HgTlAs3O6 (R3) | DFT (r2SCAN) (remark: without LO-TO splitting) | top optical phonon: 824 cm-1
Ba2PbF6 (Immm) | hybrid DFT (HSE06) | lattice constant a: 4.337 Å | lattice constant b: 6.121 Å | lattice constant c: 12.96 Å | density: 5.752 g/cm³ | mean distance to the nearest neighbour: 2.613 Å | shortest distance from Pb to its first shell of neighbours: 2.588 Å
CaTiSb2 (R3m) | HSE12 | theoretical band gap: 0.0 eV
Ba2Ag5BiSe2S4 (C2/m) | PET-MAD-S 1.6+D3(BJ) (machine-learned potential) | shear modulus (Hill average): 18.55 GPa | Young's modulus (Hill average): 49.86 GPa | highest zone-centre vibration of the computed cell: 297.3 cm⁻¹ | energy of mixing from Ba2Ag5BiS6 and Ba2Ag5BiSe6 in the C2/m structure: 2.82 meV/atom | Poisson's ratio (Hill average): 0.344 | longitudinal speed of sound in a polycrystal: 3.472 km/s
NbTi3C2N2 (I4/mmm) | DFT (r2SCAN) | phonon-limited resistivity at 300 K: 24 μΩ cm
ordered PtAl0.25Ga0.75Ge (P-43m), +1% [001] uniaxial strain | DFT (r2SCAN) | density of states within about 0.4 eV of the Fermi level: 0.292 states/eV per atom | energy relative to the unstrained cell: 0.260 meV/atom | uniaxial stress, positive in tension: 0.496 GPa
ordered KTe0.5Se1.5 (Cc) | DFT (LDA) (remark: doubtful: it includes the strain energy of another functional's geometry) | energy of formation: -0.7 eV/atom
ordered Cd0.75Hg0.25S (R3m) | DFT (r2SCAN) (remark: without LO-TO splitting) | top optical phonon: 294 cm-1
Zn6S5Te (P3m1) | DFT-PBEsol (remark: without LO-TO splitting) | top optical phonon: 339 cm-1
PdNi5 (Cmmm) | DFT (r2SCAN) | theoretical band gap: 0.0 eV
Ra2SeF2 (I4/mmm) | r²SCAN+SOC | volume: 27 Å³/atom
TiNb2N (P4/nmm) | PET-OMat-S (machine-learned potential) (remark: without LO-TO splitting) | top optical phonon: 616 cm-1
Ni2AuAg (Fm-3m) | DFT-PBEsol | volume: 14 Å³/atom
W2Zr2S7Se (P3m1), on the lattice of W2Mo2S7Se | DFT (r2SCAN) | density of states within about 0.4 eV of the Fermi level: 0.304 states/eV per atom
CO2 (carbon dioxide) (C2), under biaxial strain of -2% in the (001) plane | DFT (r2SCAN) | lowest optical phonon at the zone centre (negative if imaginary): 158.0 cm⁻¹ | mean electronic relative permittivity: 2.702 | long-wavelength refractive index (mean over directions): 1.644; vs experimental value: unstrained CO2 (solid, Pa-3): refractive index 1.41 (at 589 nm)
BaIr2Cu (R3m), under biaxial strain of -3.6% in the (0001) plane | DFT (r2SCAN) | density of states within about 0.2 eV of the Fermi level: 0.930 states/eV per atom | mean Fermi velocity: 2.913 10⁵ m/s | energy relative to the unstrained cell: 72.85 meV/atom | mean in-plane stress, positive in tension: -14.80 GPa
Ti3Mo3Al2 (Pmm2) | DFT-PBEsol | density of states within about 0.2 eV of the Fermi level: 1.332 states/eV per atom | shear modulus (Hill average): 44.48 GPa | Young's modulus (Hill average): 122.7 GPa | Poisson's ratio (Hill average): 0.380 | longitudinal speed of sound in a polycrystal: 5.912 km/s | transverse speed of sound in a polycrystal: 2.602 km/s
ordered CsNa0.5Li0.5Se (P-4m2) | HISS | theoretical band gap: 3.6 eV
In3BN3P (P3m1) | rSCAN | volume: 15 Å³/atom
PdCuAl2 (P4/mmm) | r²SCAN+D3(BJ)-ATM | theoretical band gap: 0.0 eV
NaBZrO4 (I-4) | MACE-MPA-0 (machine-learned potential) | volume: 14 Å³/atom
In2AlSbAs2 (Cm) | M06-SX | theoretical band gap: 0.9 eV
Ba2AlNbO6 (barium aluminum niobate) (Fm-3m), pressure: 6 GPa | hybrid DFT (HSE06) | theoretical band gap: 4.5 eV
CdZn4SeTe4 (R3m) | HISS | theoretical smallest direct gap: 1.611 eV | hole mass (harmonic mean over directions): 0.331 m_e | shear modulus (Hill average): 24.05 GPa | Young's modulus (Hill average): 62.43 GPa | elastic constant C11: 86.86 GPa | elastic constant C12: 34.15 GPa